{"formula": "HI on the Si-terminated tetragonal MoSi2(112) surface at an initial O coverage of 14.5 atoms/nm²", "case": "periodic surface cell of 1.24 square nanometres", "xc": "rev-vdW-DF2", "remark": "the surface itself rearranges; the layer has a lower arrangement that the search missed; may include a further rebuilding of the surface", "nearest surface Si distance from adsorbate I [Å]": 2.86, "d_I–H of the adsorbed species [Å]": 1.64}
{"formula": "c-CH(SiI2)CHCHCHCH on NiSi(111) with mixed Ni/Si termination", "xc": "rev-vdW-DF2", "nearest surface Si distance from adsorbate I [Å]": 2.80, "nearest surface Ni distance from adsorbate Si [Å]": 2.19, "nearest surface Si distance from adsorbate C [Å]": 1.91, "longest I-Si bond length in the adsorbate [Å]": 2.66, "d_Si–C of the adsorbed species [Å]": 1.90, "longest C–C bond in the adsorbed species [Å]": 1.58}